First-principles data

CoCuAl$_{2}$ in Cmme, no. 67; PBEsol; ρ(300 K): 17.2 μΩ cm